Ag2Zn3 [R-3m]
functional: DFT-r2SCAN
ΔHf: -0.01 eV per atom

AgAu4Zn2Si [R-3m]
functional: DFT-r2SCAN
ΔHf: -0.04 eV per atom

Sr2Pd2Al [Fdd2]
functional: DFT-r2SCAN
ΔHf: -0.69 eV per atom

La4Y3ScS8 [R-3m]
functional: DFT-r2SCAN
ΔHf: -2.32 eV per atom

SrGaTeO6 [P-31c]
functional: DFT-r2SCAN
ΔHf: -1.77 eV per atom

CuFe3(PO4)4 [Pm]
functional: r²SCAN+U
ΔHf: -2.05 eV per atom

LaPoI [Pmmn]
functional: r²SCAN+rVV10
ΔHf: -1.58 eV per atom

K4NaCe3O8 [R-3m]
functional: r²SCAN+U
ΔHf: -2.75 eV per atom

Mg2CoI6 [P-31m]
functional: r²SCAN+U+rVV10
ΔHf: -0.90 eV per atom

Ca3Pt2 [P-3m1]
functional: DFT-r2SCAN
ΔHf: -0.87 eV per atom

BiAlO4 [Cmmm]
functional: DFT-r2SCAN
ΔHf: -1.84 eV per atom

V4AuGeN2 [P-6m2]
functional: DFT-r2SCAN
ΔHf: -0.77 eV per atom

CsTl6Bi2 [P4/mmm]
functional: r²SCAN+rVV10
ΔHf: -0.12 eV per atom

Ca12P5N2 [C2/m]
functional: r²SCAN+rVV10
ΔHf: -1.13 eV per atom

Ba8AgIn2 [C2/m]
functional: DFT-r2SCAN
ΔHf: -0.29 eV per atom

Rb3SrCd2Cl9 [P-3m1]
functional: r²SCAN+rVV10
ΔHf: -2.07 eV per atom